DFT results

Within DFT (LDA), a neutral Mn vacancy (site 2 of 2) in NbMn2 (space group P63/mmc) (36-atom cell, Nb-rich) (remark: doubtful: it includes the strain energy of another functional's geometry) is found to have an E_form of 2.50 eV. A neutral germanium vacancy (V_Ge) (4-fold site) in Ru3Ge7 (space group Im-3m) (supercell size: 40 atoms, chemical potential limit: Ge-rich) was studied in DFT (LDA) (remark: doubtful: it includes the strain energy of another functional's geometry), where its E_form equals 2.59 eV. Within DFT-HSE06, neutral titanium on the hafnium site (Ti_Hf) in Hf2TiGeO8 (space group P2/m) (24-atom cell, chemical potentials of the pure elements) (remark: doubtful) is found to have an E_form of 1.12 eV. A neutral silver vacancy (V_Ag) in AgZn2GaO4 (space group I-42m) (32-atom cell, chemical potentials of the pure elements) was studied in r2SCAN+SOC (remark: doubtful: it includes the strain energy of another functional's geometry), where its E_form equals 1.14 eV. Within HSE06+D3(BJ), a neutral Zr vacancy (next to 6 Se) in Zr3Se2Te4 (space group P-3m1) (36-atom cell, from the pure elements) (remark: doubtful: it includes the strain energy of another functional's geometry) is found to have an E_form of 8.59 eV. Within MACE-MPA-0 (machine-learned potential), a neutral cobalt vacancy (V_Co) (site 1 of 5) in Co7Ni5 (space group Pmm2) (supercell size: 36 atoms, chemical potential limit: Ni-rich) is found to have an E_form of 1.67 eV. Neutral hafnium on the tin site (Hf_Sn) in HfSnPtS6 (space group P3m1) (36-atom cell, chemical potentials of the pure elements) was studied in rVV10, where its E_form equals -3.05 eV. A neutral zinc vacancy (V_Zn) (site 3 of 4) in Zn7SSe6 (space group Imm2) (28-atom cell, chemical potentials of the pure elements) was studied in DFT-PBEsol, where its E_form equals 3.21 eV. A neutral O vacancy in Fr4IrO4 (space group C2/m) (36-atom cell, from the pure elements) was studied in mBEEF (remark: not the ground state; doubtful: it includes the strain energy of another functional's geometry), where its E_form equals 3.87 eV. A neutral carbon vacancy (V_C) in Ti2Nb3CN4 (space group P-6m2) (40-atom cell, chemical potentials of the pure elements) was studied in r2SCAN+SOC (remark: doubtful: it includes the strain energy of another functional's geometry), where its E_form equals 0.84 eV. A neutral gallium vacancy (V_Ga) in Ba2GaSi3 (space group Fmmm) (24-atom cell, chemical potentials of the pure elements) was studied in DFT-r2SCAN, where its E_form equals 0.78 eV. Within BLYP, a neutral gallium vacancy (V_Ga) (site 4 of 7) in Ga7PAs6 (space group Cm) (42-atom cell, chemical potentials of the pure elements) (remark: doubtful: it includes the strain energy of another functional's geometry) is found to have an E_form of 2.27 eV. A neutral zirconium vacancy (V_Zr) in Zr2Ge3SiN8 (space group Imm2) (28-atom cell, chemical potentials of the pure elements) was studied in DFT (LDA) (remark: doubtful: it includes the strain energy of another functional's geometry), where its E_form equals 10.78 eV. A neutral Zr vacancy (site 1 of 2) in Zr3Pt4Sb4 (space group I-42m) (33-atom cell, from the pure elements) was studied in r2SCAN+SOC (remark: doubtful: it includes the strain energy of another functional's geometry), where its E_form equals 4.91 eV. A neutral selenium vacancy (V_Se) in Nb2SSeTe2 (space group P3m1) (24-atom cell, chemical potentials of the pure elements) was studied in r2SCAN+rVV10 (remark: doubtful: it includes the strain energy of another functional's geometry), where its E_form equals 2.57 eV. A neutral S-on-Te antisite (next to 2 Nb and 1 W) in a sheet of NbWS2Te2 (36-atom cell, from the pure elements) was studied in DFT-HSE06 (remark: doubtful: it includes the strain energy of another functional's geometry), where its E_form equals -1.17 eV. A neutral Ge vacancy (6-fold site) in TiNbGe (space group P-62m) (27-atom cell, from the pure elements) was studied in DFT-r2SCAN, where its E_form equals 2.32 eV. Neutral ruthenium on the rhodium site (Ru_Rh) (site 2 of 2) in Ru2Rh3CoAl6 (space group I4/mmm) (24-atom cell, chemical potentials of the pure elements) was studied in DFT-HSE06 (remark: doubtful: it includes the strain energy of another functional's geometry), where its E_form equals 0.90 eV. A neutral oxygen interstitial (O_i) in Y2Ir3Zn (space group R-3m) (24-atom cell, chemical potentials of the pure elements) was studied in DFT-HSE06 (remark: doubtful: it includes the strain energy of another functional's geometry), where its E_form equals -1.66 eV. Within DFT (LDA), a neutral gallium vacancy (V_Ga) in ZrNi4Ga (space group F-43m) (24-atom cell, chemical potentials of the pure elements) (remark: doubtful: it includes the strain energy of another functional's geometry) is found to have an E_form of 2.31 eV. A neutral copper vacancy (V_Cu) (site 1 of 2) in K2Cu3Se4O12 (space group P-1) (42-atom cell, chemical potentials of the pure elements) was studied in DFT-r2SCAN, where its E_form equals 2.96 eV. Within rVV10, a neutral tellurium vacancy (V_Te) (site 4 of 6) in HfZrPtTe6 (space group P3m1) (36-atom cell, chemical potentials of the pure elements) is found to have an E_form of 1.56 eV. Within vdW-DF3-opt2, a neutral strontium vacancy (V_Sr) in SrAuAl4Ge2 (space group R-3m) (32-atom cell, chemical potentials of the pure elements) (remark: doubtful: it includes the strain energy of another functional's geometry) is found to have an E_form of 3.30 eV. A neutral antimony vacancy (V_Sb) in Hf3Zr3CoSb2 (space group P-62m) (27-atom cell, chemical potentials of the pure elements) was studied in DFT-HSE06 (remark: doubtful: it includes the strain energy of another functional's geometry), where its E_form equals 4.68 eV. Within DFT-r2SCAN, a neutral aluminum vacancy (V_Al) (14-fold site) in ScFe4Al8 (space group I4/mmm) (26-atom cell, chemical potentials of the pure elements) is found to have an E_form of 2.40 eV. A neutral titanium vacancy (V_Ti) (next to 12 Ti) in Ti7Al (space group Fm-3m) (supercell size: 32 atoms, chemical potential limit: Al-rich) was studied in BEEF-vdW, where its E_form equals 1.65 eV. Neutral palladium on the zinc site (Pd_Zn) (next to 4 Pd and 4 Zn) in TiPdZn2 (space group F-43m) (32-atom cell, chemical potentials of the pure elements) was studied in MS-B86bl (remark: doubtful: it includes the strain energy of another functional's geometry), where its E_form equals 0.01 eV. Within DFT-HSE06, a neutral boron interstitial (B_i) in Au3Bi5Sb (space group P31m) (27-atom cell, chemical potentials of the pure elements) (remark: doubtful: it includes the strain energy of another functional's geometry) is found to have an E_form of 2.07 eV. Within rVV10, a neutral selenium vacancy (V_Se) (site 7 of 9) in Ta2Se9 (space group P-1) (supercell size: 44 atoms, chemical potential limit: Ta-rich) is found to have an E_form of 0.18 eV. A neutral palladium vacancy (V_Pd) in Ta2PdSe6 (space group C2/m) (45-atom cell, chemical potentials of the pure elements) was studied in DFT-HSE06 (remark: doubtful: it includes the strain energy of another functional's geometry), where its E_form equals 2.69 eV. Within DFT (LDA), neutral palladium on the titanium site (Pd_Ti) (6-fold site) in Ti10PdSb5 (space group C2) (32-atom cell, chemical potentials of the pure elements) (remark: doubtful: it includes the strain energy of another functional's geometry) is found to have an E_form of 0.61 eV. Within PET-MAD-S 1.6 (machine-learned potential), a neutral tantalum vacancy (V_Ta) (next to 7 Ru and 5 Si) in TaRuSi (space group P21/m) (36-atom cell, chemical potentials of the pure elements) is found to have an E_form of 3.12 eV.